Simulation summary

Compound & Space group & System & Functional & Remark & Result \\
\hline
hexagonal La-Ga compound LaGa2 & P6/mmm & - & r2SCAN & - & resistivity at 300 K 53.5 μΩ cm \\
Li2NiIr2Zn & Amm2 & (100) surface, no spin & r2SCAN & - & surface energy 1.23 J/m² \\
orthorhombic Na-Bi compound Na4Bi3 & Pmmm & - & vdW-DF3-opt2 & - & volume 28.2 Å³ per atom \\
rhombohedral nickel platinum oxide NiPtO3 & R-3 & temperature: 300 & Boltzmann equation in r2SCAN+U & without scattering by spins & mean lattice thermal conductivity in r2SCAN+U at 300 K 26.3 W/(m K); lattice thermal conductivity in its worst direction at 300 K by the Boltzmann equation in r2SCAN+U 18.76 W/(m K); ratio of the best direction's lattice thermal conductivity to the worst's at 300 K by the Boltzmann equation in r2SCAN+U 1.60 \\
rhombohedral Y2SnSbTe3 & R3m & - & vdW-DF-cx & - & density 5.92 g/cm³; energy above competing phases 173 meV/atom; states at Fermi level 0.50 per eV per atom \\
trigonal ordered Na0.5Li1.5CuSn & P3m1 & - & r2SCAN & - & net moment 0.00 μB per atom \\
rhombohedral zirconium telluride Zr2Te3 & R-3 & (11-20) slab & r2SCAN+rVV10 & - & work function 4.70 eV \\
orthorhombic Pd-Cu-Zn compound Pd2Cu11Zn7 & Pmmm & (301) slab & r2SCAN & - & work function 4.56 eV \\
monoclinic Al3Ti4Ta2NbO20 & Cm & gap: HSE06, wavelength: 193, period: 100, width: 28, height: 150 & Meep, on r2SCAN with the gap of HSE06 & - & wire-grid extinction ratio at 193 nm 42.1 dB; wire-grid transmittance at 193 nm 33 % \\
trigonal nickel tantalate (NiTa2O6) & P321 & - & r2SCAN+U & - & density 8.70 g/cm³; energy above competing phases -34 meV/atom \\
BaAg4Cd & Cmmm & (041) surface & PBEsol & - & work function 3.27 eV \\
trigonal potassium zinc gallium phosphide KZnGa3P4 & P3m1 & temperature: 300 & HSE06 & - & lattice thermal conductivity in its best direction at 300 K by the Boltzmann equation in HSE06 14.67 W/(m K); mean lattice thermal conductivity with one isotope of each element at 300 K by the Boltzmann equation in HSE06 11.04 W/(m K); share of the heat-carrying phonons' scattering that is by four-phonon collisions at 300 K by the Boltzmann equation in HSE06 11.3 %; free path beyond which half of the heat is carried at 300 K by the Boltzmann equation in HSE06 44.5 nm; lattice thermal conductivity along a at 300 K by the Boltzmann equation in HSE06 14.67 W/(m K); lattice thermal conductivity along b at 300 K by the Boltzmann equation in HSE06 14.67 W/(m K) \\